First-principles data

| Crystal | Case | Method | Remark | Arrhenius activation energy for molecular desorption (250 °C) [eV] | log10 k_des (k_des in s⁻¹) for desorption of the intact molecule at 150 °C | log10 k_des (k_des in s⁻¹) for desorption of the intact molecule at 250 °C | log10 k_des (k_des in s⁻¹) for desorption of the intact molecule at 350 °C |
|---|---|---|---|---|---|---|---|
| OH-terminated amorphous HfO₂ (6.7 OH nm⁻²) | (cyclopentadienyl)tris(dimethylamido)hafnium adsorbed on a full inhibitor layer of (dimethylamino)trimethylsilane (bound by SiMe3(NMe2) + H* → SiC3H9* + C2H7N; 2.5 per nm²), 1.19 nm² of surface per supercell | transition-state theory on HSE06-D3(BJ)//r²SCAN+rVV10 | not checked against measurements; one patch of a glass that a learned potential made; with estimated vibrations | 0.84 | 9.0 | 11.0 | 12.3 |